Computed values

| formula | symmetry | system | method | remark | result |
|---|---|---|---|---|---|
| Mg4VO5 (0 0 1) | I4/m, #87 | 6.4-Å-thick slab | r2SCAN | not the ground state | CBM depth below vacuum 1.5 eV |
| Zr2N (10-10) | P-3m1, #164 | 14.1-Å-thick slab | HSE06 | - | electronic density of states near the Fermi level (within about 0.2 eV) 0.714 states/eV per atom |